Calculated properties

formula  space group  method  remark  result
Ca2MgPt7P3  I-4m2  r2SCAN  -  mean Bader basin volume (Ca) 12.2 Å³; mean Bader basin volume (Mg) 5.2 Å³; mean Bader basin volume (Pt) 20.7 Å³; mean Bader basin volume (P) 14.7 Å³
tetragonal Br2 Cl4 Cs2 Mo1  I4/mmm  HSE06  -  calculated least direct gap 1.48 eV
La2MnFeSi4  Amm2  r2SCAN  -  elastic constant (C11) 157 GPa; elastic constant (C12) 48.4 GPa; elastic constant (C13) 65.8 GPa; elastic constant (C22) 168 GPa; elastic constant (C23) 51.9 GPa; elastic constant (C33) 146 GPa
tetragonal Cs2 P1 Sb1 Sr2  P4mm  r2SCAN+rVV10  -  electrons per atom (filled shells, P 3p) 4.9; band centre from the valence band top (filled shells, P 3p) -0.56 eV
LaHfPd4Al2  P-6m2  r2SCAN  -  field gradient Vzz (La) -14.0 ×10²¹ V/m²; field gradient's asymmetry (La) 0.00; quadrupole coupling size (La) 69.9 MHz; highest NQR line (La) 15.0 MHz; field gradient Vzz (Hf) -15.2 ×10²¹ V/m²; field gradient's asymmetry (Hf) 0.00
triclinic ReH₇C₂O₅  P1̄  r2SCAN+rVV10  -  shear modulus 10.6 GPa; Young's modulus 26.9 GPa; Poisson ratio 0.27; density 3.70 g/cm³; hydrostatic bulk modulus 19.2 GPa; universal anisotropy index 0.82
tetragonal Fe1 Zn8  I4/mmm  r2SCAN  metallic, and in good metals electrons carry most of the heat  bulk over shear modulus 2.42; longitudinal sound speed 4.51 km/s; transverse sound speed 2.33 km/s; mean sound speed 2.60 km/s; Debye temperature 324 K; minimum lattice thermal conductivity 0.89 W/(m K)
LiP4N7  Pmn21  r2SCAN  -  nearest neighbours (P–N) 1.56 Å; nearest neighbours (Li–N) 2.04 Å
Sc3Rh2In4  P-6  r2SCAN  -  mean Bader basin volume (Sc) 12.0 Å³; mean Bader basin volume (Rh) 23.7 Å³; mean Bader basin volume (In) 24.1 Å³
hexagonal B4 Mn1 Ta1  P6/mmm  r2SCAN  -  states at the Fermi level 0.28 per eV per atom
Fe9Rh7  Pm-3m  r2SCAN  -  electrons per atom (filled shells, Fe 3d) 6.5; band centre from the Fermi level (filled shells, Fe 3d) -3.77 eV; electrons per atom (filled shells, Rh 4d) 8.4; band centre from the Fermi level (filled shells, Rh 4d) -3.37 eV
triclinic C₁₁H₁₄N₄  P1̄  r2SCAN+rVV10  -  mean Bader basin volume (C) 9.6 Å³; mean Bader basin volume (H) 6.1 Å³; mean Bader basin volume (N) 13.2 Å³
orthorhombic O1 S1 Sr1 Zn1  Pbca  r2SCAN shifted to the HSE06 gap  -  refractive index at long wavelengths 2.03; electronic permittivity 4.13; refractive index at 589 nm 2.10; birefringence at long wavelengths 0.124; birefringence at 589 nm 0.146; Abbe number 22
tetragonal Au1 Co2 Cu1 Pt4  P4mm  r2SCAN  -  magnetic moment 0.7 μB per atom
orthorhombic Ag2 Ba1 Se4 Te1  I222  r2SCAN+rVV10  -  sunlight absorbed by an opaque piece 62 %; daylight through a 10 nm film 46 %; width of hyperbolic range 0.00 eV; mean interband ε2 from 800 to 2500 nm 6.9
cubic Al6 Am4 O12 Po1  I4̄3m  r2SCAN  -  formation energy -3.0 eV per atom
monoclinic Ca8 Cu1 Pt2  Cm  r2SCAN  -  volume 31 Å³ per atom
tetragonal Br1 Co1 Li5 N2  P4/mmm  r2SCAN  -  electron effective mass 2.30 electron masses
monoclinic Cr1 Mg2 Mn3 S8  C2/m  r2SCAN  -  mean Bader charge (Mg) 1.67 e; mean Bader charge (Mn) 1.37 e; mean Bader charge (Cr) 1.45 e; mean Bader charge (S) -1.11 e
orthorhombic Cu1 F6 K1 Rh1  Imma  HSE06  -  sizes of the largest moments within atomic spheres (Cu) 0.82 μB
monoclinic Ac1 K2 Te4 Y1  P2/m  r2SCAN+rVV10  -  hole mass (at 2° from a) 0.46 m_e; hole mass (along b) 0.58 m_e; hole mass (at 2° from the normal to the ab plane) 2.2 m_e
tetragonal Li1 O1 Te1 Y1  P4/nmm  HSE06  -  calculated least direct gap 3.04 eV; calculated band gap with spin-orbit coupling 2.24 eV; calculated least direct gap with spin-orbit coupling 2.75 eV
orthorhombic La1 N6 Ta4  Cmcm  r2SCAN  -  electrons per atom (filled shells, N 2p) 4.1; band centre from the Fermi level (filled shells, N 2p) -5.12 eV
BaSr2SnCl8  Pmmm  r2SCAN+rVV10  -  band centre from the valence band top (filled shells, Cl 3p) -1.99 eV